Simulation summary

wurtzite magnesium selenide (P6$_3$mc) / HSE06+D3 / calculated min. direct gap: 3.81 eV / bandgap calculated with spin–orbit coupling (SOC): 3.70 eV / crystallographic density D$_x$: 3.40 g/cm³ / energy relative to competing phases: 87 meV/atom [measured: MgSe (cubic): density 4.2 g/cm³; MgSe (zinc blende, F-43m): band gap 4.05 eV (300 K)]
Ag1 Ga5 S4 Se4 (P$\bar{4}$2m) / DFT (r2SCAN) / bulk elastic modulus: 42 GPa
N4 Ta1 Zr3 (Pm$\bar{3}$m) / DFT (r2SCAN) / shear modulus μ: 157 GPa / Young's modulus: 397 GPa
LiBaPb11 (C2/m), no spin / r2SCAN+rVV10 / E$_{form}$: -0.17 eV per atom